Computed values

Q: What does ωB97X-D3(BJ) give for the reactant-complex minimum on the gas-phase potential energy surface for the protolysis SnCl4 + (CH3)2NNH2 → Sn(CH3N(CH3)NH)Cl3 + HCl (singlet spin state)?
A: The Sn–Cl separation for the bond that undergoes scission in the reaction is 2.33 angstrom, the bond order (Mayer) of the Sn–Cl bond broken on going from reactants to products is 0.91, the H–N separation for the bond that undergoes scission in the reaction is 1.02 angstrom, the bond order (Mayer) of the H–N bond broken on going from reactants to products is 0.97, the r(Sn–N) for the bond made in the reaction is 2.34 angstrom and the Sn–N Mayer BO (bond made in the reaction) is 0.51.